Computed values

We ran HSE06 on the silicon–carbon complex (Si_Hf–C_O) in polar orthorhombic hafnium(IV) oxide (space group Pca21, orthorhombic) (charge -1, spin 1/2, on the O site with 4 Hf at a mean 2.18 Å, about C1 symmetry, nucleus: Hf with 6 O at 2.04 to 2.35 Å and 1 C at 2.33 Å, 2.33 Å from the atom with the most spin) (remark: this charge is never the stable one; the electron may be partly the host's own; the isotropic part lacks core polarization) and found that its isotropic hyperfine coupling constant of ¹⁷⁷Hf is 76.1 MHz and its ¹⁷⁷Hf anisotropic hyperfine parameter b (A∥ = a + 2b) is 10.2 MHz.